We ran rSCAN on rhombohedral BaCuZn2 (R-3m) and found that its near-Fermi-level density of states (DOS, window half-width ≈ 0.2 eV) is 0.624 states/eV per atom, its average Fermi velocity is 5.315 10⁵ m/s and its relative energy vs. the Cmcm polymorph is 15.28 meV atom⁻¹.
When Mg3In2Ge3 (Immm) is calculated with GGA-PBEsol, the near-Fermi-level density of states (DOS, window half-width ≈ 0.2 eV) is 0.425 states/eV per atom.
When Sc4AuAg2Cd (R-3m) (+1% uniaxial strain along [0001]) is calculated with GGA-PBEsol, the near-Fermi-level density of states (DOS, window half-width ≈ 0.2 eV) is 0.891 states/eV per atom, the strain energy is 0.892 meV atom⁻¹ and the uniaxial stress σ (positive in tension) is 1.354 GPa.
We ran HSE on monoclinic Sc5Ni (C2/m) and found that its near-Fermi-level density of states (DOS, window half-width ≈ 0.2 eV) is 0.893 states/eV per atom.